Formula & System & Theory & Remark & Ground-state charge for an electron chemical potential at the VBM of monolayer MoS$_2$ [e] & Ground-state defect charge q with ε$_F$ at the monolayer MoS$_2$ conduction-band minimum [e] \\
\hline
an O dangling bond (backed by two Hf) near the interface of amorphous HfO2 on monolayer MoS2 & 1.2 Å into the amorphous HfO2 from interface 2 & TASK & one site in one model; shallow levels aren't counted; the defect moves or rebonds away from this site & 1 & -1 \\